DFT results

Crystal & Symmetry & Case & Method & Quadrupole coupling constant of ⁶⁷Zn [MHz] & N↑ − N↓ in the atom's Voronoi cell [electrons] \\
\hline
beta-gallium oxide & - & Zn(Ga)–Al(Ga) pair, charge 0, spin 1/2, on the Ga site with 4 O at a mean 1.84 Å and the Ga site with 6 O at a mean 2.00 Å, about C1 symmetry, nucleus: Zn with 4 O at 1.89 to 2.03 Å, part of the defect, 2.03 Å from the atom with the most spin & DD-PBE0 on HSE06 geometries & 28.2 & 0.002 \\
IGZO & P2/m & Tc on the Ga site, Ga and Zn ordered in rows, charge +1, spin 3/2, about Cs symmetry, nucleus: Zn with 4 O at 1.96 to 2.02 Å, 3.41 Å from the atom with the most spin, mean of 2 alike & r²SCAN on HSE06 geometries & 10.6 & 0.008 \\
ZnO (zinc oxide) & - & Pb(Zn) defect, charge +1, spin 1/2, about C3v symmetry, nucleus: Zn with 4 O at 1.96 to 2.02 Å, 5.19 Å from the atom with the most spin & r²SCAN on HSE06 geometries & 7.72 & 0.002 \\